Cd3PbSeTe3 (Pmm2, #25) (biaxially strained by +0.5% in the (001) plane) was studied in HSE06, where its volume equals 36.6 Å³/atom.
Within HSE06, Hg2Mg3SSe4 (R3m, #160) (+0.8% uniaxial strain parallel to [0001]) is found to have a calculated band gap of 1.05 eV.
BaGeO6Te (P-6c2, #188) was studied in PBEsol, where its energy of formation equals -1.93 eV/atom.
Cu3Ni3Sn2 (Pm) (+2.4% biaxial strain in the (010) plane) was studied in r²SCAN, where its longest distance from Cu to its first shell of neighbours equals 2.957 Å and its strain normal to the (010) plane equals -2.088 %.
Within r2SCAN+D3(BJ), In2S2Se (R-3m, #166) (at the lattice parameters of Sb2S2Se) is found to have an elastic constant C33 of 10.28 GPa, an elastic constant C44 of 6.01 GPa and a Poisson's ratio (Hill average) of 0.211.
Al7Cu4NiRh2 (C2/m, #12) was studied in PET-OMat-S (machine-learned potential), where its energy of formation equals -0.53 eV/atom.
Y2Ni2Al (Immm) was studied in LDA, where its density of states within about 0.2 eV of the Fermi level equals 0.783 states/eV per atom.
HgZn4S2Te3 (R3m) was studied in r2SCAN-L (remark: doubtful: it includes the strain energy of another functional's geometry), where its energy of formation equals -0.51 eV/atom.
Within PBEsol, Ag3AuCaIn2Mg (Cm, #8) is found to have a lattice constant a of 8.450 Å, a lattice constant b of 4.698 Å, a lattice constant c of 8.594 Å, a density of 8.632 g/cm³ and a mean distance to the nearest neighbour of 2.835 Å.
PPd2 (Cmc21, #36) was studied in PBEsol, where its density of states within about 0.4 eV of the Fermi level equals 0.335 states/eV per atom, its shear modulus (Hill average) equals 37.29 GPa, its Young's modulus (Hill average) equals 104.1 GPa, its Poisson's ratio (Hill average) equals 0.396, its longitudinal speed of sound in a polycrystal equals 4.768 km/s and its transverse speed of sound in a polycrystal equals 1.981 km/s.
Within HSE06, cinnabar-type HgTe (-3.6% uniaxial strain parallel to [0001]) is found to have an onset of strong absorption (10 per μm) of 2.346 eV, a reflectance at 589 nm of 36.06 %, a refractive index at 589 nm of 3.998, an extinction coefficient at 589 nm of 0.180, a refractive index at 193 nm of 1.078 and an extinction coefficient at 193 nm of 1.706. When unstrained HgTe (F-43m) is measured, the refractive index is 3.7.
Within MACE-MPA-0 (machine-learned potential), AlO3Sb (Cm, #8) is found to have a volume of 12.7 Å³/atom.
Within LDA, FePd5 (Cmmm, #65) is found to have a net moment of 0.79 μB/atom.
Within PBEsol, Cu2MnS4Ti (Fmm2, #42) (at the lattice parameters of Cu2MnZrS4) is found to have a bulk modulus of 66 GPa.
FeInO6Zn3 (R3m, #160) was studied in PBEsol, where its density of states within about 0.4 eV of the Fermi level equals 0.262 states/eV per atom, its spin polarisation near the Fermi level equals -61.82 % and its largest spin moment on one atom equals 2.224 μB.
Within PET-OMat-S (machine-learned potential), Cr3Hf4 (I4/mmm, #139) is found to have a lowest optical phonon at the zone centre (negative if imaginary) of 36.24 cm⁻¹.
Within PBEsol, GeInP (P63mc, #186) is found to have a reflectance at 589 nm of 67.76 %, a refractive index at 589 nm of 3.113, an extinction coefficient at 589 nm of 4.659, a refractive index at 193 nm of 0.533 and an extinction coefficient at 193 nm of 2.332.
SSn (P21/m, #11) (biaxially strained by +2% in the (001) plane, cell otherwise fixed) was studied in rSCAN, where its hole mass (harmonic mean over directions) equals 0.214 m_e. In the lab, unstrained SSn (orthorhombic, Pnma) shows a hole mass of 0.95 m_e (density-of-states).
IO6PtRb (P-31m, #162) was studied in OFR2, where its density of states within about 0.4 eV of the Fermi level equals 0.471 states/eV per atom.
Within SevenNet-0 (machine-learned potential), Ru7Ta (Fm-3m, #225) is found to have a volume of 14.4 Å³/atom.
Cs2SnGeI6 (R3m) (+1% uniaxial strain along [11-20]) was studied in PBEsol, where its mean transverse strain equals -0.328 %.
Hf2Zr2NbS10 (P3m1) (+1% biaxial strain in the (0001) plane) was studied in rev-vdW-DF2, where its volume equals 22.0 Å³/atom.
Ba3O2P2Te6 (P-3m1, #164) was studied in mBJ, where its calculated band gap equals 0.46 eV.
Bi2O6Te (Cmce, #64) (biaxially strained by -1% in the (100) plane) was studied in PBEsol, where its calculated smallest direct gap equals 1.360 eV.